Calculated properties

When the (0001) surface of BaPdAs in P-6m2 (ending in half a plane of Ba over PdAs) is calculated with r2SCAN+rVV10, the work function is 1.3 eV.
When the BaIr2B2 (103) surface in I4/mmm (outermost layer Ir, subsurface B) is calculated with r2SCAN meta-GGA, the work function is 3.3 eV.
We ran r2SCAN meta-GGA on the Ir3Se8 (11-20) surface in R-3 (outermost layer IrSe2, subsurface Se) and found that its work function is 5.2 eV.
We ran r2SCAN meta-GGA on the Fe3S (110) surface in I-4 (outermost layer 2 Fe, subsurface S) and found that its work function is 4.6 eV.
When the LaRhIn (11-21) surface in P-62m (outermost layer a half layer of RhIn, subsurface 2 Rh) is calculated with r2SCAN meta-GGA, the work function is 3.6 eV.
When the Y2FeCoGe2C (100) surface in Cm (outermost layer a half layer of Y, subsurface Ge and Co) is calculated with r2SCAN meta-GGA, the work function is 3.5 eV.
We ran r2SCAN meta-GGA on the SrRh2F11 (110) surface in I4/mcm (outermost layer 4 F, subsurface Rh2F3 (out of Rh2F4) and 4 F) and found that its work function is 8.8 eV.
We ran r2SCAN meta-GGA on the PdPb2 (101) surface in I4/mcm (outermost layer Pb, subsurface Pd) and found that its work function is 4.0 eV.
We ran r2SCAN meta-GGA on the Co4Al3Si (100) surface in P4/mmm (outermost layer a half layer of Co, subsurface Al3Si) and found that its work function is 4.5 eV.
When the Ti6AlSi (10-10) surface in P-6m2 (outermost layer TiAl, subsurface 2 Ti) is calculated with r2SCAN meta-GGA, the work function is 4.1 eV.
We ran r2SCAN meta-GGA on the CrPdP (11-21) surface in P-62m (outermost layer P, subsurface Pd) and found that its work function is 4.8 eV.
When the Fe2MnGa (100) surface in P4/mmm (outermost layer FeMn, subsurface FeGa) is calculated with r2SCAN meta-GGA, the work function is 3.9 eV.
We ran r2SCAN meta-GGA on the NbPt2Zn (101) surface in P4/mmm (outermost layer Pt, subsurface Nb) and found that its work function is 4.9 eV.
We ran r2SCAN meta-GGA on the SrIr2 (100) surface in Fd-3m (outermost layer a half layer of Ir, subsurface Sr) and found that its work function is 3.3 eV.
We ran r2SCAN meta-GGA on the La3Co2B2N3 (101) surface in I4/mmm (outermost layer a half layer of N, subsurface La and Co) and found that its work function is 2.8 eV.
When the SrZn2 (110) surface in Imma (outermost layer Zn, subsurface Zn) is calculated with r2SCAN meta-GGA, the work function is 3.4 eV.
When the (101) surface of YbMo2Al4 in I4/mmm (ending in 2 Al over Mo) is calculated with r2SCAN meta-GGA, the work function is 4.6 eV.
When the Li3Au (100) surface in Fm-3m (outermost layer a half layer of Li, subsurface LiAu) is calculated with r2SCAN meta-GGA, the work function is 2.8 eV.
When the ErRhSn (11-21) surface in P-62m (outermost layer 2 Rh, subsurface 2 Er) is calculated with r2SCAN meta-GGA, the work function is 3.9 eV.
When the MgAgAu4 (110) surface in C2/m (outermost layer a half layer of Ag, subsurface Au) is calculated with r2SCAN meta-GGA, the work function is 4.5 eV.
When the La3Nb8O24 (20-1) surface in C2/m (outermost layer O, subsurface O and Nb2O2) is calculated with r2SCAN meta-GGA, the work function is 3.4 eV.
When the (001) surface of NiPt5 in P4/mmm (ending in Pt over Pt, Pt, Pt and Ni) is calculated with r2SCAN meta-GGA, the work function is 5.8 eV.
When the NpAu2Si2 (101) surface in I4/mmm (outermost layer a half layer of Np, subsurface Au) is calculated with r2SCAN meta-GGA, the work function is 3.2 eV.
We ran r2SCAN meta-GGA on the LuPd2Si2 (101) surface in I4/mmm (outermost layer a half layer of Lu, subsurface Pd) and found that its work function is 3.7 eV.
We ran r2SCAN meta-GGA on the Hf4NbC5 (10-110) surface in R-3m (outermost layer Hf4NbC5, subsurface Hf4NbC5) and found that its work function is 3.8 eV.
We ran r2SCAN meta-GGA on the Y4RhAl (110) surface in F-43m (outermost layer Al, subsurface Y6Rh2Al2) and found that its work function is 3.3 eV.
When the CaRh2Sn2 (101) surface in P4/nmm (outermost layer a half layer of Ca, subsurface RhSn) is calculated with r2SCAN meta-GGA, the work function is 3.5 eV.
When the ZnMnCrS4 (011) surface in Imma (outermost layer a half layer of Cr, subsurface Zn) is calculated with r2SCAN meta-GGA, the work function is 4.5 eV.
When the Y5MgCu4 (101) surface in P4/mmm (outermost layer Cu, subsurface Y and Cu) is calculated with r2SCAN meta-GGA, the work function is 3.6 eV.
We ran r2SCAN meta-GGA on the (111) surface of C15 LaRu2 in Fd-3m (ending in La over 3 Ru) and found that its work function is 1.9 eV.
We ran r2SCAN+rVV10 on the BaPtAs (100) surface in P213 (outermost layer As, subsurface Ba) and found that its work function is 3.3 eV.
When the (0001) surface of Sc5Sn3Si in P63/mcm (ending in Sc2Si over Sc3Sn3) is calculated with r2SCAN meta-GGA, the work function is 2.9 eV.